{"compound": "amorphous Ga-Zn oxide (Ga:Zn = 2:1)", "system": "O atom (bonded to 2 Ga and 2 Zn; 3.16 Å from the defect) at an O vacancy holding one H (charge +1; as H on metal; the missing O was bonded to 3 Ga; nearest metals Ga at 1.7 Å, Ga at 2.1 Å, Ga at 3.0 Å, Ga at 3.0 Å and Zn at 3.1 Å)", "method": "r2SCAN", "remark": "such values missed their lab check; a learned potential made the glass", "NQCC C_Q for ¹⁷O [MHz]": 3.17, "η (EFG)": 0.06}